| crystal | case | theory | remark | result |
|---|---|---|---|---|
| an adlayer of atomic N on Si-terminated C54-TiSi2(111) | 1.36 nm² cell | r2SCAN+rVV10//rev-vdW-DF2 | not checked against measurements; the surface itself rearranges | average formation energy per adsorbed species at 17.6 per square nanometre, relative to N2 in the gas phase -1.37 eV; average formation energy per adsorbed species at 20.6 per square nanometre, relative to N2 in the gas phase -1.39 eV |
| adlayer of MeCp on Si-terminated PtSi(011) (axes b < a < c) | 1.58 nm² surface supercell | optB88-vdW//rev-vdW-DF2 | not checked against measurements | average formation energy per adsorbate at a coverage of 0.6 nm⁻², relative to gas-phase CH4 and H2 5.12 eV; average formation energy per adsorbate at a coverage of 1.3 nm⁻², relative to gas-phase CH4 and H2 5.10 eV; average formation energy per adsorbate at a coverage of 1.9 nm⁻², relative to gas-phase CH4 and H2 5.12 eV; average formation energy per adsorbate at a coverage of 2.5 nm⁻², relative to gas-phase CH4 and H2 5.13 eV; average formation energy per adsorbate at a coverage of 3.2 nm⁻², relative to gas-phase CH4 and H2 5.29 eV; average formation energy per adsorbate at a coverage of 5.1 nm⁻², relative to gas-phase CH4 and H2 5.55 eV |
| OH adlayer on Al-terminated RuAl(100) | 1.07 nm² surface supercell | rev-vdW-DF2 | not checked against measurements; at best metastable in rev-vdW-DF2; lies above a mixture of thinner and denser layers in rev-vdW-DF2 | average formation energy per adsorbate at a coverage of 15.8 nm⁻², relative to gas-phase H2O and H2 -1.07 eV |
| an adlayer of CH2CHCH2 on Co/Si-terminated CoSi2(110) | 1.21 nm² cell | optB88-vdW//rev-vdW-DF2 | not checked against measurements; the surface itself rearranges; a forced packing, past saturation | average formation energy per adsorbate at a coverage of 8.2 nm⁻², relative to gas-phase CH4 and H2 3.55 eV |
| CH3O adlayer on Si-terminated Mo5Si3(110) | 1.01 nm² surface supercell | optB88-vdW//rev-vdW-DF2 | not checked against measurements; the surface itself rearranges; at best metastable in rev-vdW-DF2; may be far too high, as forms that rebuild the surface were set aside | ΔEf per adsorbate at θ = 13.9 nm⁻² (ref. CH4(g), H2O(g), H2(g)) 1.09 eV |
| layer of adsorbed CH3C on Ni/Si-terminated NiSi(010) (lattice parameters b < a < c) | 1.16 nm² surface supercell | rev-vdW-DF2 | not checked against measurements; the surface itself rearranges | average formation energy per adsorbate at a coverage of 5.2 nm⁻², relative to gas-phase CH4 and H2 1.71 eV; average formation energy per adsorbate at a coverage of 6.9 nm⁻², relative to gas-phase CH4 and H2 1.89 eV; average formation energy per adsorbate at a coverage of 7.8 nm⁻², relative to gas-phase CH4 and H2 1.99 eV; average formation energy per adsorbate at a coverage of 8.7 nm⁻², relative to gas-phase CH4 and H2 2.10 eV; average formation energy per adsorbate at a coverage of 11.3 nm⁻², relative to gas-phase CH4 and H2 2.66 eV |
| adlayer of atomic N on Si-terminated IrSi(011) (axes b < a < c) | 1.57 nm² surface supercell | rev-vdW-DF2 | not checked against measurements | average formation energy per adsorbed species at 0.6 per square nanometre, relative to N2 in the gas phase 0.71 eV |
| SiCl adlayer on Si-terminated NiSi2(111) | 1.15 nm² surface supercell | rev-vdW-DF2 | not checked against measurements | ΔEf per adsorbate at θ = 0.9 nm⁻² (ref. SiH4(g), HCl(g), H2(g)) -0.87 eV; ΔEf per adsorbate at θ = 3.5 nm⁻² (ref. SiH4(g), HCl(g), H2(g)) -1.22 eV; ΔEf per adsorbate at θ = 5.2 nm⁻² (ref. SiH4(g), HCl(g), H2(g)) -1.25 eV; ΔEf per adsorbate at θ = 10.4 nm⁻² (ref. SiH4(g), HCl(g), H2(g)) -0.89 eV |